First-principles data

At the DFT (PBEsol) level, the Si vacancy on Si-terminated MnP-type PdSi(100) (ideal cut) (remark: the same calculation in r2SCAN missed its lab check on pure metals' adatoms; another, rearranged cut of this plane is lower; this ideal face wouldn't be stable in equilibrium) shows an activation energy for migration along [010] of 0.61 eV, a sum of formation and migration energies for diffusion along [010], stoichiometric composition at 300 °C of 0.84 eV and a barrier height for diffusion in the [010] direction (lowest metastable state on the path taken as zero) of 0.61 eV.
According to RPBE on r2SCAN geometries, zinc interstitial migration in TaSi2 in #180 (remark: not checked against measurements) has a diffusion barrier along [100] of 0.69 eV, a barrier to long-range 3D migration of 1.38 eV and an E_sol of Zn at the highest saddle point (μ_Zn = E_bulk) of 4.69 eV.
At the HSE06 hybrid DFT level, diffusion of oxygen-site carbon via oxygen vacancies in monoclinic ZrO2 in #14 (path: the lowest for long-range travel along one line, charge 0) (remark: not checked against measurements) shows a migration barrier of 2.56 eV, a migration volume (positive if pressure raises the barrier) of 10.5 Å^3, a strain derivative of the migration barrier for biaxial strain in the (001) plane (tensile positive) of 99 meV/% and a dE_m/dε (uniaxial stress ∥ [100], tensile ε > 0) of -202 meV/%.
At the RPBE on r2SCAN geometries level, Al migration by the vacancy mechanism in TiB2 in P6/mmm (on Ti's site, paired with a vacancy of Ti) (remark: not checked against measurements; activation energies built on it missed their lab check) shows an activation energy for migration within the (001) plane of 5.36 eV, an upper-bound activation energy for migration in three dimensions of 8.36 eV and an E_saddle,max (solute hops) − E_min (solute–vacancy pair) of 1.80 eV.
At the r2SCAN meta-GGA level, aluminum vacancy hopping in NiAl in #221 (matrix self-diffusion) (remark: not checked against measurements; an upper bound; activation energies built on it missed their lab check) shows a barrier to long-range 3D migration of 2.04 eV.
According to DFT (PBEsol), the Cu adatom on Al-terminated D513 Cu2Al3(0001) (ideal cut) (remark: the same calculation in r2SCAN missed its lab check on pure metals' adatoms; no saddle was resolved above the path's highest minimum; the saddle point is unconfirmed; another, rearranged cut of this plane is lower; this ideal face wouldn't be stable in equilibrium) has a migration barrier of 1.34 eV and a Q (E_f + Em) for the stoichiometric crystal at 300 °C of 1.50 eV.
At the r2SCAN meta-GGA level, the Al adatom on Al/Sc-terminated C15 Al2Sc(110) (unreconstructed, termination with the lowest surface energy) (remark: this method missed its lab check on pure metals' adatoms; uses lower magnetic states in which it wasn't relaxed; this ideal face wouldn't be stable in equilibrium) shows an activation energy for migration along [-110] of 1.78 eV.
According to HSE06 on r2SCAN geometries, W migration by the vacancy mechanism in Ti3SiC2 in P63/mmc (on Si's site, paired with a vacancy of Si) (remark: not checked against measurements; a hybrid on so coarse a k-mesh is unreliable in a metal; activation energies built on it missed their lab check) has an activation energy for migration within the (001) plane of 1.43 eV and an E_saddle,max (solute hops) − E_min (solute–vacancy pair) of 1.43 eV.